Simulation summary

TcP3 (space group Pnma), (011) surface, ending in P over TcP2; r²SCAN; surface energy: 1.3 J/m2
ordered Ta₀.₀₆₂₅Nb₀.₉₃₇₅ (space group Cmmm), neutral tantalum vacancy defect, Ta-rich; r²SCAN; unrelaxed defect formation energy: 3.13 eV; ΔM_tot: 0.0 μB